Relaxed structures from a DFT study of Al on Zr's site next to La on Zr's site in ZrO2 (P21/c)

They can include metastable forms and reference structures, such as a clean host or a free molecule. Learned potentials proposed many of the starting structures, and made any amorphous part.

A periodic cell (AlLaO96Zr46, charge -2), relaxed in HSE06:
144
Lattice="-4.2653 -10.3944 -5.2491 4.2653 -10.3944 5.2491 -11.1837 5.1972 5.2491" pbc="T T T"
Zr -3.361 -10.171 -3.713
O -4.913 -9.029 -2.782
O -4.473 -11.714 -2.532
O -4.485 -6.462 -2.505
O -2.598 -14.693 -1.862
O -7.769 -9.478 -1.851
O -2.633 -9.529 -1.783
O -2.618 -4.284 -1.847
Zr -6.076 -10.621 -1.544
Zr -6.067 -5.387 -1.521
Zr -3.828 -13.236 -1.107
Zr -8.953 -8.009 -1.082
Zr -3.802 -7.966 -1.115
O -2.056 -6.873 -0.858
O -2.108 -17.258 -0.771
O -7.372 -12.052 -0.785
O -12.397 -6.899 -0.777
O -7.262 -6.867 -0.777
O -2.157 -12.097 -0.698
O -5.421 -9.086 -0.23
O -0.209 -19.509 -0.132
O -5.386 -14.378 -0.125
O -0.315 -14.299 -0.115
O -0.242 -9.163 -0.114
O -10.529 -9.131 -0.109
O -10.54 -3.945 -0.114
O -5.374 -3.924 -0.14
O -0.219 -3.927 -0.118
O -5.071 -11.823 -0.031
O -10.076 -6.469 0.146
O -4.92 -6.441 0.11
O -3.023 -8.48 0.747
O -3.029 -13.909 0.768
O -8.191 -8.705 0.793
O -13.345 -3.489 0.812
O -8.211 -3.528 0.806
O -3.041 -3.47 0.794
Al -1.429 -12.943 0.922
Zr -1.333 -17.952 1.093
Zr -6.556 -12.81 1.09
Zr -11.649 -7.573 1.115
Zr -6.449 -7.616 1.105
Zr -1.311 -7.55 1.087
Zr -11.652 -2.357 1.117
Zr -6.519 -2.387 1.115
Zr -1.321 -2.37 1.095
La -4.036 -10.372 1.442
Zr -4.236 -15.362 1.506
Zr 0.848 -15.299 1.529
Zr -9.413 -10.177 1.535
Zr -4.236 -4.964 1.51
Zr 0.901 -4.979 1.523
Zr -4.26 0.233 1.532
Zr 0.852 -10.245 1.552
Zr -9.406 -4.991 1.552
O -2.543 -16.49 1.848
O -7.727 -11.3 1.834
O -7.692 -6.13 1.846
O -2.5 -6.031 1.809
O -2.551 -0.894 1.83
O -2.113 -11.562 1.931
O -12.847 -6.11 1.879
O -7.712 -0.903 1.855
O -0.664 -14.065 2.419
O -5.841 -14.317 2.482
O -10.984 -9.052 2.511
O -0.652 -9.027 2.51
O -10.971 -3.861 2.517
O -5.828 -3.878 2.492
O -0.667 -3.855 2.501
O -5.84 1.325 2.515
O -5.868 -9.043 2.569
O -5.327 -6.537 2.732
O -10.516 -1.329 2.746
O -5.366 -16.948 2.757
O -5.477 -11.851 2.779
O -10.526 -11.734 2.756
O -10.527 -6.527 2.791
O -0.196 -6.509 2.755
O -5.396 -1.338 2.766
O 0.123 -11.507 3.045
O -8.635 -14.699 3.415
O -3.51 -14.695 3.41
O -8.68 -9.518 3.434
O 1.755 -9.404 3.389
O -8.631 -4.318 3.416
O -3.496 -4.294 3.412
O -8.652 0.891 3.433
O -3.368 -9.499 3.529
Zr -6.928 -15.814 3.718
Zr -12.086 -10.608 3.728
Zr -6.939 -10.604 3.717
Zr -6.922 -5.454 3.71
Zr -1.79 -5.429 3.722
Zr -12.081 -0.199 3.697
Zr -6.946 -0.225 3.742
Zr -1.69 -10.705 3.751
Zr -12.115 -5.463 3.796
Zr 0.48 -13.172 4.132
Zr -4.659 -8.077 4.13
Zr 0.473 -8.023 4.145
Zr -4.729 -2.826 4.141
Zr -9.831 -13.205 4.151
Zr -4.715 -13.234 4.166
Zr -9.88 -8.005 4.187
Zr -9.851 -2.845 4.156
Zr -9.841 2.389 4.155
O -8.136 -12.106 4.466
O -3.019 -12.11 4.499
O 2.258 -12.118 4.47
O -8.15 -6.904 4.463
O -2.979 -6.896 4.462
O -8.146 -1.723 4.451
O -6.257 -9.146 5.149
O -6.285 -3.956 5.121
O -1.058 -9.139 5.161
O -5.81 -11.661 5.386
O -0.686 -11.689 5.445
O -10.949 -11.63 5.372
O -5.805 -6.478 5.358
O -0.644 -6.481 5.379
O -10.929 -1.259 5.359
O -5.844 -1.273 5.388
O -10.907 3.949 5.375
O -11.016 -6.554 5.452
O -9.082 -8.69 6.029
O 1.253 -8.705 6.034
O -9.102 -3.515 6.026
O -3.96 -3.526 6.025
O -9.076 1.703 6.038
O -3.94 -8.68 6.07
Zr -7.37 -7.573 6.339
Zr -2.217 -7.585 6.35
Zr -7.409 -2.407 6.349
Zr -5.139 -10.175 6.779
Zr -5.147 -5.006 6.771
O -8.579 -11.25 7.058
O -8.538 -6.078 7.071
O -3.43 -6.106 7.088
O -8.58 -0.903 7.079
O -6.679 -3.865 7.741
O -6.702 -9.043 7.754
O -6.226 -6.529 7.99
Zr -7.809 -5.397 8.963

A periodic cell (AlLaO96Zr46, charge -2), relaxed in DD-r2SCAN (20.6% exact exchange):
144
Lattice="-4.2734 -10.3983 -5.2344 4.2734 -10.3983 5.2344 -11.1317 5.1992 5.2344" pbc="T T T"
Zr -3.37 -10.179 -3.702
O -4.919 -9.031 -2.769
O -4.464 -11.721 -2.532
O -4.477 -6.469 -2.508
O -2.615 -14.72 -1.839
O -7.773 -9.502 -1.828
O -2.64 -4.314 -1.818
O -2.658 -9.562 -1.746
Zr -6.064 -10.617 -1.542
Zr -6.053 -5.376 -1.523
Zr -3.823 -13.236 -1.106
Zr -8.933 -8.002 -1.081
Zr -3.798 -7.961 -1.114
O -2.031 -6.913 -0.885
O -2.09 -17.283 -0.789
O -7.34 -12.077 -0.806
O -12.35 -6.923 -0.797
O -7.231 -6.885 -0.798
O -2.136 -12.123 -0.71
O -5.416 -9.087 -0.226
O -0.218 -19.515 -0.127
O -5.382 -14.381 -0.12
O -0.328 -14.299 -0.105
O -0.254 -9.165 -0.107
O -10.509 -9.133 -0.104
O -10.521 -3.945 -0.108
O -5.37 -3.923 -0.131
O -0.228 -3.929 -0.114
O -5.053 -11.821 -0.038
O -10.042 -6.466 0.136
O -4.901 -6.434 0.097
O -3.034 -13.892 0.782
O -8.181 -8.683 0.808
O -3.043 -8.441 0.775
O -13.325 -3.463 0.834
O -8.205 -3.501 0.825
O -3.049 -3.443 0.813
Al -1.428 -12.959 0.918
Zr -1.325 -17.962 1.088
Zr -6.531 -12.815 1.086
Zr -11.611 -7.579 1.109
Zr -6.425 -7.621 1.097
Zr -1.303 -7.557 1.085
Zr -11.615 -2.362 1.113
Zr -6.496 -2.391 1.112
Zr -1.314 -2.374 1.09
La -4.004 -10.379 1.425
Zr -4.223 -15.37 1.502
Zr 0.85 -15.309 1.523
Zr 0.854 -10.251 1.542
Zr -9.382 -10.183 1.53
Zr -9.376 -4.996 1.546
Zr -4.221 -4.97 1.504
Zr 0.902 -4.984 1.516
Zr -4.246 0.23 1.528
O -2.514 -16.469 1.821
O -7.683 -11.279 1.807
O -7.649 -6.107 1.82
O -2.465 -5.999 1.777
O -7.668 -0.876 1.829
O -2.52 -0.867 1.802
O -2.076 -11.558 1.907
O -12.79 -6.087 1.855
O -0.667 -14.073 2.421
O -5.825 -14.317 2.481
O -10.952 -9.051 2.51
O -0.652 -9.031 2.508
O -10.943 -3.862 2.517
O -5.811 -3.876 2.492
O -0.663 -3.853 2.498
O -5.823 1.332 2.513
O -5.847 -9.043 2.561
O -5.334 -16.952 2.74
O -10.481 -11.739 2.741
O -5.294 -6.54 2.714
O -0.179 -6.514 2.738
O -10.47 -1.331 2.73
O -5.444 -11.854 2.763
O -10.481 -6.532 2.772
O -5.364 -1.337 2.751
O 0.143 -11.518 3.027
O -8.617 -14.727 3.426
O -3.505 -14.719 3.419
O -8.659 -9.543 3.443
O 1.748 -9.423 3.396
O -8.614 -4.342 3.426
O -3.493 -4.319 3.422
O -8.633 0.87 3.442
O -3.363 -9.528 3.537
Zr -6.895 -15.813 3.707
Zr -1.669 -10.706 3.74
Zr -12.036 -10.604 3.717
Zr -6.904 -10.601 3.703
Zr -6.888 -5.449 3.698
Zr -1.771 -5.422 3.708
Zr -12.033 -0.194 3.686
Zr -6.913 -0.217 3.73
Zr -12.063 -5.459 3.784
Zr -9.79 -13.203 4.138
Zr 0.492 -13.172 4.123
Zr -4.632 -8.074 4.113
Zr 0.483 -8.019 4.132
Zr -9.811 -2.839 4.142
Zr -4.705 -2.82 4.129
Zr -9.801 2.397 4.14
Zr -4.69 -13.23 4.153
Zr -9.838 -8 4.175
O -8.08 -12.133 4.433
O 2.284 -12.147 4.435
O -8.093 -6.93 4.428
O -2.936 -6.921 4.424
O -8.09 -1.745 4.416
O -2.98 -12.133 4.47
O -6.227 -9.149 5.136
O -1.044 -9.144 5.149
O -6.258 -3.958 5.112
O -10.891 -11.628 5.348
O -5.759 -6.477 5.333
O -10.873 -1.254 5.336
O -5.767 -11.66 5.363
O -0.657 -11.69 5.423
O -10.95 -6.549 5.422
O -0.617 -6.477 5.355
O -5.801 -1.269 5.366
O -10.851 3.956 5.352
O -9.049 -8.668 6.033
O 1.253 -8.682 6.037
O -9.073 -3.49 6.027
O -3.946 -3.499 6.028
O -9.047 1.73 6.04
O -3.924 -8.657 6.069
Zr -7.324 -7.579 6.319
Zr -2.187 -7.59 6.328
Zr -7.363 -2.411 6.331
Zr -5.109 -5.01 6.749
Zr -5.1 -10.181 6.757
O -8.512 -11.228 7.016
O -8.471 -6.054 7.028
O -3.378 -6.083 7.045
O -8.512 -0.877 7.037
O -6.662 -9.044 7.736
O -6.638 -3.862 7.725
O -6.173 -6.533 7.96
Zr -7.753 -5.393 8.936

A periodic cell (AlLaO96Zr46, charge -2), relaxed in r2SCAN:
144
Lattice="-4.2817 -10.4501 -5.2588 4.2817 -10.4501 5.2588 -11.1779 5.2251 5.2588" pbc="T T T"
Zr -3.379 -10.224 -3.722
O -4.936 -9.074 -2.782
O -4.473 -11.779 -2.542
O -4.485 -6.501 -2.518
O -2.623 -14.797 -1.843
O -7.799 -9.553 -1.831
O -2.665 -9.611 -1.751
O -2.646 -4.339 -1.823
Zr -6.082 -10.673 -1.547
Zr -6.071 -5.409 -1.527
Zr -3.839 -13.305 -1.114
Zr -8.967 -8.047 -1.088
Zr -3.812 -8.006 -1.121
O -2.037 -6.951 -0.893
O -2.096 -17.373 -0.798
O -7.364 -12.141 -0.816
O -12.393 -6.961 -0.805
O -7.256 -6.922 -0.806
O -2.142 -12.188 -0.719
O -5.439 -9.134 -0.227
O -0.222 -19.613 -0.128
O -5.405 -14.452 -0.123
O -0.332 -14.372 -0.106
O -10.55 -9.179 -0.105
O -0.257 -9.215 -0.109
O -10.561 -3.965 -0.11
O -0.232 -3.95 -0.115
O -5.391 -3.943 -0.135
O -5.068 -11.879 -0.035
O -10.075 -6.498 0.139
O -4.915 -6.466 0.099
O -3.044 -13.958 0.789
O -8.212 -8.723 0.816
O -3.054 -8.483 0.782
O -13.373 -3.477 0.842
O -8.235 -3.516 0.832
O -3.061 -3.457 0.821
Al -1.429 -13.019 0.921
Zr -1.329 -18.046 1.095
Zr -6.554 -12.875 1.093
Zr -6.448 -7.656 1.105
Zr -11.652 -7.612 1.117
Zr -1.308 -7.592 1.092
Zr -11.656 -2.369 1.121
Zr -6.519 -2.398 1.119
Zr -1.318 -2.382 1.097
La -4.025 -10.425 1.434
Zr -4.241 -15.44 1.506
Zr 0.85 -15.381 1.529
Zr 0.852 -10.3 1.548
Zr -9.42 -10.229 1.535
Zr -4.239 -4.99 1.508
Zr 0.901 -5.005 1.521
Zr -4.265 0.236 1.533
Zr -9.414 -5.016 1.552
O -2.524 -16.547 1.825
O -7.711 -11.331 1.811
O -7.679 -6.136 1.824
O -2.476 -6.028 1.781
O -7.698 -0.878 1.834
O -2.531 -0.867 1.805
O -2.091 -11.611 1.912
O -12.837 -6.113 1.859
O -0.671 -14.135 2.428
O -5.851 -14.387 2.491
O -10.997 -9.095 2.521
O -0.661 -9.075 2.519
O -10.988 -3.879 2.528
O -5.839 -3.895 2.501
O -0.673 -3.871 2.508
O -5.85 1.339 2.523
O -5.875 -9.088 2.572
O -5.313 -6.573 2.727
O -10.506 -1.338 2.744
O -5.353 -17.037 2.754
O -5.463 -11.911 2.776
O -10.518 -11.798 2.754
O -10.519 -6.564 2.789
O -0.18 -6.547 2.752
O -5.384 -1.345 2.764
O 0.141 -11.577 3.04
O -8.652 -14.803 3.446
O -3.52 -14.792 3.437
O 1.749 -9.475 3.42
O -8.648 -4.366 3.446
O -3.51 -4.343 3.442
O -8.695 -9.593 3.464
O -8.668 0.872 3.462
O -3.38 -9.576 3.554
Zr -6.922 -15.896 3.727
Zr -12.082 -10.661 3.736
Zr -6.932 -10.658 3.723
Zr -6.915 -5.481 3.716
Zr -1.78 -5.454 3.727
Zr -12.078 -0.2 3.706
Zr -6.94 -0.223 3.75
Zr -1.68 -10.765 3.757
Zr -12.111 -5.49 3.803
Zr 0.487 -13.241 4.138
Zr -4.656 -8.118 4.131
Zr 0.477 -8.063 4.15
Zr -4.728 -2.839 4.146
Zr -9.832 -13.273 4.156
Zr -4.713 -13.301 4.17
Zr -9.879 -8.045 4.192
Zr -9.853 -2.858 4.16
Zr -9.843 2.404 4.158
O -8.115 -12.196 4.45
O 2.288 -12.211 4.45
O -8.129 -6.966 4.445
O -2.952 -6.958 4.441
O -8.125 -1.757 4.432
O -2.997 -12.196 4.488
O -6.29 -3.979 5.135
O -6.259 -9.194 5.159
O -1.058 -9.189 5.171
O -10.932 -11.685 5.374
O -5.791 -11.717 5.388
O -0.663 -11.747 5.449
O -5.783 -6.509 5.359
O -0.622 -6.508 5.382
O -10.916 -1.261 5.362
O -5.824 -1.275 5.391
O -10.892 3.977 5.378
O -11 -6.587 5.456
O -9.088 -8.71 6.065
O -3.944 -8.699 6.1
O 1.249 -8.72 6.071
O -9.113 -3.505 6.061
O -3.968 -3.514 6.061
O -9.087 1.742 6.074
Zr -7.356 -7.612 6.351
Zr -2.201 -7.623 6.36
Zr -7.396 -2.418 6.362
Zr -5.129 -10.227 6.787
Zr -5.138 -5.031 6.778
O -8.551 -11.282 7.045
O -8.511 -6.082 7.058
O -3.399 -6.11 7.074
O -8.551 -0.878 7.064
O -6.699 -9.088 7.772
O -6.675 -3.881 7.76
O -6.201 -6.566 7.998
Zr -7.789 -5.424 8.98
